First-principles data

* monoclinic HfO2(-111), bare before 0.8 nm⁻² of HF was added, recoil ejection of Hf from the surface, kick along the outward normal to the Hf atom, which has 6 Hf-O and 1 Hf-F bonds to the surface and lies 1.71 Å below the highest atom, 1.31 nm² cell at 0 K, one trajectory after a recoil of 25.3 eV, the departing fragment being the kicked atoms with any ligands that hung on them, less any that have broken away: r2SCAN molecular dynamics rise of the departing fragment (at 10.3 fs) 0.53 Å, rise of the departing fragment (at 20.8 fs) 1.04 Å, rise of the departing fragment (at 32.8 fs) 1.56 Å, rise of the departing fragment (at 44.8 fs) 2.02 Å, rise of the departing fragment (at 61.3 fs) 2.53 Å, rise of the departing fragment (at 81.92 fs) 3.00 Å